DFT results

Crystal & Symmetry & System & Theory & Remark & Result \\
\hline
additional O atom in a-Ti$_{37}$Al$_{27}$C$_{36}$ & - & mean over cells, without zero-point energy & DFT (r2SCAN) & not checked against measurements; the glass itself settled at a site, which makes this unsure; a site's energy may be too low, if the glass itself settled; a most stable site has a host atom moved to another place, and a lower one may have been missed; for H in metallic glasses such barriers are mostly above the measured ones; a learned potential made the glass & energy barrier to diffusion E$_{diff}$ 1.61 eV \\
amorphous In-Zn oxide (In:Zn = 1:1) & - & In atom (with a share of the trapped electrons; neighbours O at 2.11, 2.26 and 2.28 Å; nearest metal In at 3.06 Å; 1.67 Å from the defect) at an O vacancy (charge 0; the missing O was bonded to 4 In; nearest metals In at 1.7 Å, In at 2.2 Å, In at 2.3 Å, In at 2.6 Å and Zn at 3.1 Å) & HSE06 on r²SCAN geometries & such values missed their lab check, which had only other elements; a learned potential made the glass; includes a lasting rearrangement of the glass & ¹¹⁵In quadrupolar coupling constant C_Q 287 MHz; η$_{Q}$ 0.49 \\
MeOH adsorbed on Ge(100)-(2×1), with one OH and one H on each dimer, and every OH on the same side of the row & - & coverage 0.78 per nm², intact & ωB97M-V//r²SCAN+rVV10 & not checked against measurements & energy of adsorption, negative when adsorption is favorable -0.73 eV \\
the gas-phase dissociative ionization e⁻ + CrO2Cl(NH2) → CrO2Cl⁺ + NH2 + 2 e⁻ & - & - & ωB97M-V//ωB97X-D3(BJ) & not checked against measurements & thermochemical threshold at 0 K 13.52 eV \\
WSi$_{2}$ & I4/mmm & Au solute, rich limits set by the pure elements or spontaneous vacancies, ignoring other compounds & RPBE on r²SCAN geometries & not checked against measurements; may not be converged with the cell's size; this route is in doubt & equilibrium activation energy for diffusion by the interstitial mechanism, relative to its most stable site (W-rich limit) 5.68 eV; equilibrium activation energy for diffusion by the interstitial mechanism, relative to its most stable site (Si-rich limit) 5.22 eV \\
BiAgO$_{3}$ & R$\bar{3}$ & r2SCAN structure & r²SCAN + Boltzmann transport with a constant mean free path & not checked against measurements; its Fermi surface is small, so slight doping could change this greatly & orbital contribution to the transverse MR ratio (3-axis avg., B·λ = 100 T·nm) 1.0 %; orbital contribution to the transverse MR ratio (3-axis avg., B·λ = 1000 T·nm) 46 %; orbital Δρ$_{∥}$/ρ$_{0}$ averaged over three axes at Bℓ = 100 T·nm 0.38 %; orbital Δρ$_{∥}$/ρ$_{0}$ averaged over three axes at Bℓ = 1000 T·nm 11 % \\
amorphous In-Ga-Zn oxide (In:Ga:Zn = 3:1:1) & - & In atom (bonded to 5 O; to 6 O without the defect; 3.86 Å from the defect) at an O vacancy (charge 0; the missing O was bonded to 3 In and 1 Ga; nearest metals Ga at 1.6 Å, In at 1.8 Å, In at 2.4 Å, In at 2.7 Å and In at 3.4 Å) & DFT (r2SCAN) & not checked against measurements; a learned potential made the glass; with the core hole its sign may differ & ΔE$_{B}$(In 1s, initial state) with respect to the pristine-film In average 0.21 eV; In 1s BE shift (initial state only, same atom, defective minus pristine) -0.01 eV \\
β-Si$_{3}$N$_{4}$ & - & point defect H$_\text{i}$, charge -1, no free-carrier scattering, 1e20 defects/cm³, averaged over directions & PBEsol (partly with r²SCAN force constants) + T-matrix and Boltzmann transport & the same calculation in r2SCAN missed its lab check on dopants that give free carriers; the defect's scattering is probably a little low; this method makes the pure crystal's conductivity far too high & lattice thermal conductivity at 300 K with defect scattering from force-constant changes only (defect mass neglected) 113 W/m·K \\